First-principles data

Calculations on YPSe2S2 (P-1, no. 2) with r²SCAN+rVV10 yield a vibrational free energy (50 K) of 40 meV/atom, a vibrational free energy (100 K) of 36 meV/atom, a vibrational free energy (200 K) of 17 meV/atom, a vibrational free energy (298 K) of -11 meV/atom, a vibrational free energy (600 K) of -137 meV/atom and a vibrational free energy (1000 K) of -364 meV/atom.
Calculations on MgS (R3m, no. 160) with r2SCAN yield a vibrational free energy (50 K) of 46 meV/atom, a vibrational free energy (100 K) of 44 meV/atom, a vibrational free energy (200 K) of 31 meV/atom, a vibrational free energy (298 K) of 10 meV/atom, a vibrational free energy (600 K) of -97 meV/atom and a vibrational free energy (1000 K) of -296 meV/atom.
With r2SCAN, we obtain for Ba3B2N4 (P212121, no. 19) a vibrational free energy (50 K) of 74 meV/atom, a vibrational free energy (100 K) of 71 meV/atom, a vibrational free energy (200 K) of 55 meV/atom, a vibrational free energy (298 K) of 31 meV/atom, a vibrational free energy (600 K) of -78 meV/atom and a vibrational free energy (1000 K) of -275 meV/atom.
Calculations on BaSn2VF8 (P-1, no. 2) with r²SCAN+U yield a vibrational free energy (50 K) of 39 meV/atom, a vibrational free energy (100 K) of 36 meV/atom, a vibrational free energy (200 K) of 19 meV/atom, a vibrational free energy (298 K) of -8 meV/atom, a vibrational free energy (600 K) of -131 meV/atom and a vibrational free energy (1000 K) of -353 meV/atom.
With r2SCAN, we obtain for Y3RuO7 (C2221) a vibrational free energy (50 K) of 63 meV/atom, a vibrational free energy (100 K) of 61 meV/atom, a vibrational free energy (200 K) of 52 meV/atom, a vibrational free energy (298 K) of 35 meV/atom, a vibrational free energy (600 K) of -53 meV/atom and a vibrational free energy (1000 K) of -227 meV/atom.
Calculations on YMnGeO5 (P-1, no. 2) with r²SCAN+U yield a vibrational free energy (50 K) of 70 meV/atom, a vibrational free energy (100 K) of 69 meV/atom, a vibrational free energy (200 K) of 60 meV/atom, a vibrational free energy (298 K) of 45 meV/atom, a vibrational free energy (600 K) of -38 meV/atom and a vibrational free energy (1000 K) of -203 meV/atom.
Calculations on tetragonal AgI (P4/nmm, no. 129) with r²SCAN+rVV10 yield a vibrational free energy (50 K) of 10 meV/atom, a vibrational free energy (100 K) of -2 meV/atom, a vibrational free energy (200 K) of -43 meV/atom, a vibrational free energy (298 K) of -95 meV/atom, a vibrational free energy (600 K) of -300 meV/atom and a vibrational free energy (1000 K) of -632 meV/atom.
Calculations on ordered Cs2Te0.5Se0.5 (P4/mmm, no. 123) with r²SCAN+rVV10 yield a vibrational free energy (50 K) of 8 meV/atom, a vibrational free energy (100 K) of -5 meV/atom, a vibrational free energy (200 K) of -48 meV/atom, a vibrational free energy (298 K) of -103 meV/atom, a vibrational free energy (600 K) of -316 meV/atom and a vibrational free energy (1000 K) of -659 meV/atom.